Calculated properties

formula, symmetry, system, theory, WF [eV], expt.
Zr₅Sn₃Se, "P6₃/mcm, #193", (0001) face, r2SCAN, 3.5, -
Ti₅GaSb₂, "I4/mcm, #140", (321) face, r2SCAN, 4.1, -
Fe₃Ni₁₂Ge, "P4/mmm, #123", (114) face, r2SCAN, 5.0, -
Sc₄NiCuSi₆, "Fmm2, #42", "(110) face, treated as non-magnetic", r2SCAN, 4.2, -
Mg₂PtGe₂, "C2/m, #12", (001) face, r2SCAN, 4.4, -
TlAuO₂, "R-3m, #166", (11-20) face, r2SCAN, 5.2, -
Nb₆InBi, "Pm-3, #200", (201) face, r2SCAN, 4.0, -
Zr₆Sb₂N, "C2/m, #12", (20-3) face, r2SCAN, 3.8, -
tetragonal Fe₂B, -, (312) face, r2SCAN, 4.4, Fe2B (I4/mcm): work function 3.3 eV
Y₂NiAl₄Ge₂, "I4/mmm, #139", "(118) face, treated as non-magnetic", r2SCAN, 3.6, -
Sc₅Ga₂Sb, "Cmcm, #63", (110) face, r2SCAN+rVV10, 4.5, -
LiNb₂O₅, "Cmmm, #65", (110) face, r2SCAN, 2.8, -
LaMg₂Ni₉, "R-3m, #166", (01-15) face, r2SCAN, 3.7, -
BaAl₄, "I4/mmm, #139", (110) face, PBEsol, 3.5, -
WCr₂, "I4/mmm, #139", "(001) face, treated as non-magnetic", r2SCAN, 3.8, -
Ge2Te3, R-3m, (11-26) surface, r2SCAN+rVV10, 4.9, -